| crystal | symmetry | system | theory | remark | result |
|---|---|---|---|---|---|
| the reaction Mo(OH)Cl4* → MoCl4* + OH* on Si-terminated Mo3Si(110) | - | - | harmonic transition-state theory on r2SCAN+rVV10//rev-vdW-DF2 | the same calculation in rev-vdW-DF2 missed its lab check on barriers | base-10 logarithm of the forward reaction rate constant in s⁻¹ at 200 °C 8.7; base-10 logarithm of the forward reaction rate constant in s⁻¹ at 300 °C 9.5; base-10 logarithm of the forward reaction rate constant in s⁻¹ at 400 °C 10.0; log10 kb (s⁻¹ per site, unit coverages) at 300 °C 9.2 |
| isolated Y⁰–Tc⁰ atom pair | - | lowest electronic state found, relative to the separated-atom limit | scalar-relativistic CCSD(T) | not checked against measurements | interaction energy at a separation of 0.4 Å 4890.7 eV; interaction energy at a separation of 0.45 Å 3444.8 eV; interaction energy at a separation of 0.5 Å 2465.5 eV; interaction energy at a separation of 0.7 Å 823.3 eV; interaction energy at a separation of 0.8 Å 505.5 eV; interaction energy at a separation of 0.9 Å 307.5 eV |
| clean (110) surface of tungsten | - | reaction MoO2Cl2 → MoO2Cl* + Cl* at a full inhibitor layer of butanal (bound by butanal → C4H7O* + ½ H2; 4.0 per nm²), less one molecule per cell,, 1.48 nm² surface unit cell | optB88-vdW//r2SCAN+rVV10 | not checked against measurements | adsorbed-product state energy with respect to the isolated reactants -3.64 eV |
| InGaZnO₄:Sb (R3m, 11.1% substitution on the In site, [Sb] = 1.4×10²¹ cm⁻³) | - | periodically doped crystal, Ga and Zn segregated by layer, neutral dopants, cell held at the pristine r2SCAN size and shape, no spin-orbit interaction | HSE06 on r2SCAN geometries | not checked against measurements | mean energy of the Sb p level in the conduction band (above the valence band edge) 6.49 eV; bottom of the Sb p level in the conduction band (above the valence band edge) 6.34 eV; top of the Sb p level in the conduction band (above the valence band edge) 6.63 eV; filling of the Sb p level in the conduction band 0.0 %; share on Sb of the Sb p level in the conduction band 41 % |
| α-quartz SiO₂ | P3₂21, No. 154 | C–Sn complex (C_Si–Sn_Si), charge 0, C1 symmetry, local vibrational mode: the 2nd highest of 5, in a phonon gap | HSE06 at r2SCAN's lattice | its lab check passed, but had no case like this; the structure may be metastable in r2SCAN | ω_harm 1051 1/cm |
| cleavage of fluorine from surface-bound SiClF₂, with SiClF and F both staying adsorbed, on tetragonal MoSi₂(112) terminated by silicon | - | - | r2SCAN+rVV10//rev-vdW-DF2 | not checked against measurements | energy of reaction with all species adsorbed separately -0.13 eV |
| amorphous HfO₂ with 6.7 OH groups/nm² | - | C atom (in C3H7Cl2Si; bonded to 2 H and 2 C) of reacted Si(nPr)Cl3 (split into C3H7Cl2Si (on O) and Cl (on Hf)), adsorbed at a surface density of 0.84 × 10¹⁴ per cm² | r2SCAN on r2SCAN+rVV10 geometries | one small patch, and a learned potential made the glass; other products may be lower | ground-state Bader charge of C 0.05 e; Bader charge of C with the core hole (hole charge included) -1.06 e; Bader electrons gained by the adsorbate upon core-hole creation (overestimates the charge transfer) 0.11 |
| (110)-oriented silicon with hydrogen surface termination outside the reaction site | - | band of the Ge-H stretch of GeH bonded to three Si (one mode per cell) at the reacting site before the step Cl* + H* → HCl(g) (at two bonded surface atoms (Si-Cl and Ge-H)), 1.3 nm² supercell | r2SCAN+rVV10 | not checked against measurements; this method's intensities are noisy on Si and Ge, and weak ones by twofold or more | absolute IR intensity A per cell (E-field perpendicular to the surface) 13 km/mol |
| isolated Na⁰–Pt⁰ atom pair | - | lowest state found, classical two-body scattering using the repulsive portion of V(R), COM collision energy | scalar-relativistic Hartree-Fock | not checked against measurements | diffusion cross-section Q⁽¹⁾ at E = 100 eV 3.68 Å²; diffusion cross-section Q⁽¹⁾ at E = 300 eV 2.24 Å²; diffusion cross-section Q⁽¹⁾ at E = 1000 eV 1.15 Å²; diffusion cross-section Q⁽¹⁾ at E = 3000 eV 0.575 Å² |
| Si₄₂C₁₀O₆₄ model of amorphous silicon oxycarbide containing 9 at.% carbon and no hydrogen | - | reaction Si-O + NH3 → Si-NH2 + H-O of one molecule with one Si-O bond, reaction at the bond whose TS lies lowest of those examined | PBE0-D3(BJ) on r2SCAN+rVV10 geometries | barely checked against measurements; the glass is a bond-switching model; probably about 0.2 eV too low, to judge by coupled cluster on molecules; includes the molecule's move from another atom, where it may react more easily | barrier to reaction from the molecule's energetically most favourable state beside the bond 0.66 eV |
| zircon-type HfSiO₄ | - | oxygen divacancy (V_O–V_O), charge +1, spin 1/2, about C2v symmetry, nucleus: O with 1 Si at 1.66 Å and 2 Hf at 2.13 to 2.28 Å, 1.66 Å from the atom with the most spin, mean of 2 alike | r2SCAN on HSE06 geometries | - | eQV_zz/h at the ¹⁷O nucleus -2.62 MHz; Voronoi atomic spin population ρ 0.034 electrons |
| the reaction SiI3CH2CHCH2* → SiI2CH2CHCH2* + I* on Si-terminated CoSi2(111) | - | - | harmonic transition-state theory on rev-vdW-DF2 | this method missed its lab check on barriers | base-10 logarithm of the forward reaction rate constant in s⁻¹ at 200 °C 7.6; base-10 logarithm of the forward reaction rate constant in s⁻¹ at 300 °C 8.5; base-10 logarithm of the forward reaction rate constant in s⁻¹ at 400 °C 9.1; log10 kb (s⁻¹ per site, unit coverages) at 300 °C -5.1; log10 of the reactive uptake coefficient per gas-surface collision at T = 300 °C -3.6 |
| an O vacancy near the interface of amorphous HfO2 on amorphous In2O3 | - | 1.6 Å into the amorphous In2O3 from interface 2, total charge 0, reaction: the O vacancy + H2 → 2 H on its cations | DFT-HSE06 | one path at one site in one model; may include a change elsewhere in the stack; not checked against measurements | relative energy of the transition state (zero: separated neutral site and H₂ gas molecule) 1.78 eV; FS energy referenced to the separated reactants, neutral site and gas-phase H₂ 0.90 eV |
| ferroelectric Pca21-phase HfO₂ with uncompensated V_O (1.56% of O sites) | - | (001) thin film biaxially strained by +2%, Hf₃₂O₆₃ simulation cell, single-domain state, x_1 along the long axis, x_3 along P measured from fluorite | DFT (LDA) | not checked against measurements | stiffness tensor element c44 92 GPa; stiffness tensor element c55 89 GPa; stiffness tensor element c66 125 GPa |
| oxidation of the Si–Ge bond in the SiGe cluster model SiH₂(OH)-Ge(GeH₃)₃ by H₂O₂ in aqueous solution | - | stepwise oxidation mechanism, 3 additional explicit waters, etchant concentration 1 mol/L | PBE0-D3(BJ)/SMD//B3LYP-D4 | this method missed its lab check; ωB97M-V's barriers for Ge and SiGe are far above those from measured etch rates | largest free energy barrier at 25 °C measured from the reactants or any preceding minimum 75.9 kJ/mol; log10(k_Eyring/s⁻¹) per bond at 25 °C with 1 mol/L etchant -0.5 |
| Ti(CH₃CH(CH₃)OH)(NH) on the mixed N/Ti termination of TiN(100) | - | - | r2SCAN+rVV10//rev-vdW-DF2 | the same calculation in rev-vdW-DF2 missed its lab check | formation energy (reference states: Ti(s), CH₄(g), H₂O(g), NH₃(g), H₂(g)) 1.39 eV |
| F_O defect in a-In-Zn-O (In/Zn = 1/3) | - | oxygen position formerly bound to four zinc atoms at 1.92, 1.96, 1.99 and 2.02 Å, Fermi level at the bottom of the conduction band, relative to half a molecule each of F₂ and O₂ | DD-PBE0 | a learned potential made the glass; not checked against measurements; one site in one model; includes a lasting rearrangement of the glass | ΔEf (charge +1) -1.32 eV; ΔEf (charge -1) 0.79 eV |
| Mo_i in amorphous W₄N | - | largest-void insertion with ionic relaxation, mean of the per-site values | DFT-r2SCAN | not checked against measurements; a learned potential made the glass | formation energy in the Mo-rich limit (bulk Mo reference) 0.91 eV |
| the reaction HN(CH3)2* → N(CH3)2* + H* on Si-terminated NiSi2(111) | - | - | rev-vdW-DF2 | - | TS N···H distance (bond cleavage) 1.55 Å; transition-state imaginary-mode wavenumber with immobile slab atoms, sign dropped 1295 1/cm; Bader charge on the adsorbate in the transition state (net) -0.55 e; ZPE correction to the forward barrier -0.23 eV |
| rock salt GaN with Mg on 25% of the cation sites and Hf on 25% of the cation sites | - | stress-free, one quasi-random Ga24Mg12Hf12N48 cell | HSE06 on r2SCAN+rVV10 geometries | not checked against measurements | VBO vs. wurtzite phase, anion-site alignment -0.14 eV; ΔEc relative to wurtzite (anion-aligned) 0.00 eV |
| Ru at the Σ5 (310)[001] symmetric tilt grain boundary in fcc Cu | - | substituting on the most open Cu site, one solute atom per 0.81 nm² | DFT-r2SCAN | this method missed its lab check | E_seg vs. substitutional solute in bulk Cu (E_seg < 0: segregation favored) -0.28 eV |
| amorphous oxide of Ga and Zn in the atomic ratio 1:1 | - | O atom (bonded to 2 Ga and 1 Zn; 3.84 Å from the defect) at an O vacancy holding two H (charge 0; as two H on metals; the missing O was bonded to 2 Ga and 1 Zn; nearest metals Ga at 1.8 Å, Zn at 1.9 Å, Ga at 2.2 Å, Zn at 3.2 Å and Ga at 3.2 Å) | DFT-r2SCAN | not checked against measurements; a learned potential made the glass; with the core hole its sign may differ | O 1s BE shift (initial state only) vs. mean O BE of the defect-free film -0.07 eV; initial-state ΔBE(O 1s) vs. the same atom without the defect -0.07 eV |
| wurtzite GaN | - | N self-interstitial (Nᵢ), charge 0, spin 1/2, about Cs symmetry, nucleus: Ga with 4 N at 1.92 to 1.95 Å, 4.56 Å from the atom with the most spin, mean of 2 alike | DD-PBE0 on HSE06 geometries | - | e²qQ/h for ⁶⁹Ga 5.17 MHz; Voronoi atomic spin population ρ 0.002 electrons |
| bare molybdenum(110) versus amorphous SiO₂, OH coverage 4.1 nm⁻² | - | initial uptake of MoCl5 after the inhibitor pivalic acid (100 Pa; a full layer wherever it stays), under 10 Pa of precursor | transition-state theory on optB88-vdW//r2SCAN+rVV10 (no better than guessing on published processes) | r2SCAN+rVV10 missed its lab check on sticking probabilities; first steps on ideal surfaces, not a film's selectivity; one patch of a glass that a learned potential made; the limits are for a further step that takes 1 s or no time; the slab has a lower form; this approach missed its lab check on selectivity | minimum log10 ratio of the uptake rate on Mo(110) to that on SiO₂ at 250 °C 1.8; upper limit of log10 of the uptake rate on Mo(110) over that on SiO₂ at 250 °C 12.3 |
| the gas-phase dissociative electron attachment e⁻ + SiMeBr3 → SiMeBr2⁻ + Br | - | - | ωB97M-V//ωB97X-D3(BJ) | not checked against measurements | thermodynamic threshold energy at 0 K 1.46 eV |
| gaseous GeH(OH)2 | - | name: hydridodihydroxogermanium | ωB97X-D3(BJ) | - | Hirshfeld partial charge on germanium 0.39 e; Hirshfeld atomic charge of the terminal H on the Ge centre -0.04 e; minimum q_Hirshfeld among the OH ligands -0.18 e; maximum Hirshfeld charge among the hydroxo ligands -0.16 e; Hirshfeld ρs(Ge) 0.66; Hirshfeld ρs of the terminal H at the central Ge 0.13 |
| bixbyite In₂O₃ | Ia-3, No. 206 | B replacing O (B_O), growth conditions chosen to minimise the dopant's formation energy, chemical potentials of -2.19 eV (B) and -3.07 eV (O) referenced to the elements | r2SCAN with HSE06 band edges | an unsure finite-size correction; not checked against measurements | E_f(q = +5, EF = E_VBM) -8.53 eV; E_f(q = +4, EF = E_VBM) -6.88 eV; E_form (EF at midgap) -2.01 eV |
| In,Ta-codoped polar orthorhombic Hf₀.₅Zr₀.₅O₂ (Pca2₁) with 3.12% In and 3.12% Ta on the cation sites | - | no applied stress, one quasirandom Hf₁₅Zr₁₅InTaO₆₄ supercell, single-domain homogeneous reversal, Pbcm-mediated, O crossing from one side of the cation planes to the other | DFT-r2SCAN | the same calculation in r2SCAN+rVV10 missed its lab check; real films switch at far lower fields | forward-switching intrinsic Ec, from the steepest gradient of the energy–polarization path 16.6 MV/cm; backward intrinsic coercive field (maximum-slope estimate from the switching path) 16.7 MV/cm |
| otherwise adsorbate-free AlAs(110) surface | - | reaction PH3(g) + CH3* → PH2* + CH4(g) (exchange with a surface group; the molecule's H atom bonds to the surface group's C atom, and the rest of the molecule stays on the surface) at a surface Al atom, H adsorbed on a neighbouring As atom, 1.36 nm² slab cell | r2SCAN+rVV10 | not checked against measurements | activation barrier relative to the adsorbed state 1.07 eV; energy of the transition state above the separated reactants -0.05 eV; reverse barrier from the adsorbed products 0.82 eV |
| Ni_Al in IrAl(110) (top surface layer, Al/Ir-terminated) | - | - | rev-vdW-DF2 | this method missed its lab check on pure metals | energy of substituting an atom from ferromagnetic solid nickel for aluminum, with the removed atom going to solid aluminum 2.47 eV; ΔE_seg (this site minus the equivalent site at 4.4 Å depth) 0.15 eV |
| polar Pca2₁ phase of HfO₂ with 6.25 cat.% Er and compensating vacancies on 1.56% of O sites | - | (111) film, +2% biaxial strain, Hf₃₀Er₂O₆₃ SQS cell, single domain, axis 1 = long axis, axis 3 ∥ P (fluorite reference) | DFT-PBEsol | not checked against measurements | stiffness tensor element c44 77 GPa; stiffness tensor element c55 56 GPa; stiffness tensor element c66 99 GPa |
| polar Pca2₁ phase of ZrO₂ with 6.25 cat.% Zn and compensating vacancies on 3.12% of O sites | - | zero stress, single Zr₃₀Zn₂O₆₂ SQS, homogeneous polarization switching via the tetragonal phase | r2SCAN+rVV10 | this method missed its lab check; real films switch at far lower fields | forward-switching intrinsic Ec, from the steepest gradient of the energy–polarization path 5.4 MV/cm; backward intrinsic coercive field (maximum-slope estimate from the switching path) 7.0 MV/cm |